DFT-r2SCAN predicts that BaMg4Sn8 [I4/mmm] has an average QTAIM atomic volume of Ba of 29.1 Å³, an average QTAIM atomic volume of Mg of 8.3 Å³ and an average QTAIM atomic volume of Sn of 35.6 Å³.
r2SCAN+rVV10 gives C10H8Cl2N2OSV [P-1] an average QTAIM atomic volume of N of 12.2 Å³, an average QTAIM atomic volume of H of 6.0 Å³, an average QTAIM atomic volume of V of 8.5 Å³, an average QTAIM atomic volume of C of 10.5 Å³, an average QTAIM atomic volume of O of 19.9 Å³ and an average QTAIM atomic volume of S of 25.5 Å³.